DFT results

formula	case	functional	remark	out-of-plane polar cation–anion displacement in cation layer 13 [Å]	out-of-plane polar cation–anion displacement in cation layer 14 [Å]	out-of-plane polar cation–anion displacement in cation layer 15 [Å]	out-of-plane polar cation–anion displacement in cation layer 16 [Å]	out-of-plane polar cation–anion displacement in cation layer 17 [Å]
short-circuited SrRuO3/PbTiO3/SrRuO3 (001) capacitor with a tetragonal P4mm film and RuO2-terminated electrodes	17 cation planes thick, ending in PbO, cubic perovskite SrRuO3 strained to fit the film, abrupt single-domain model, with La in place of all the outermost cations at its top interface, polarized away from the top interface, reached by spontaneous reversal from the opposite polarity, planes counted from the interface that the polarization points away from	r2SCAN+rVV10	not checked against measurements	0.38	0.29	0.37	0.28	0.36